Formula, Symmetry, Functional, Distance between the nearest manganese and oxygen atoms [angstrom], Distance between the nearest iron and oxygen atoms [angstrom], Distance between the nearest rubidium and oxygen atoms [angstrom]
FeMn3RbO8, Cm, r2SCAN+U, 1.81, 1.96, 2.90